Computed values

PW91 run on BaCaRu2O6 in Fm-3m (remark: doubtful: the cell and its end members may not have kept one structure) finished: energy of mixing from BaRuO3 and CaRuO3 in the Pm-3m structure = 13.03 meV/atom
LDA run on ordered GeS₀.₂₅Se₀.₂₅Te₀.₅ in Pm, 2D form, 1-layer slab (remark: doubtful: it includes the strain energy of another functional's geometry) finished: energy of formation = -0.1 eV/atom
PBE+D3(BJ) run on CaCd₂Sb₂(101̄1) surface in P3̄m1, 10.6 Å thick film (remark: doubtful: it includes the strain energy of another functional's geometry) finished: surface energy = 0.8 J/m2
HSE06 run on TiSiO₄(110) surface in Imm2, 14.6 Å thick film finished: theoretical smallest direct gap = 1.962 eV
LDA run on rock-salt CdO, neutral V_Cd, 32-atom cell, O-rich growth conditions finished: defect formation energy = 1.6 eV
PBE run on MgIn2Sn in Cmmm (remark: doubtful) finished: density of states within about 0.4 eV of the Fermi level = 0.423 states/eV per atom
PBEsol+D3 run on γ-Ge3N4 in Fd-3m, neutral Ge vacancy (6-fold site), 28-atom cell, Ge-rich (remark: doubtful: it includes the strain energy of another functional's geometry) finished: defect formation energy = 8.1 eV
PBE run on dhcp Co(101̄0) surface, 4.3 Å thick film finished: mean distance to the nearest neighbour = 2.404 Å, distance between the film's outermost nuclei = 3.208 Å, shortest distance between two atoms = 2.380 Å